Calculations on Pt2Si (I4/mmm) (reaction: emptying_Si) with the RPA on a reaction (on r²SCAN's orbitals) yield a mean energy to give off all its Si as a solid by the RPA of 1.99 eV per Si atom.